Computed values

monoclinic Cu2Ag2In (Cm) was studied in DFT-r2SCAN, where its mean bond length at the Ag site for 12-fold coordination equals 2.842 Å and its mean bond length at the Cu site for 12-fold coordination equals 2.824 Å.
monoclinic Zn3Ag5Al4 (Cm) was studied in DFT-PBEsol, where its mean bond length at the Ag site for 12-fold coordination equals 2.810 Å and its mean bond length at the Zn site for 12-fold coordination equals 2.799 Å.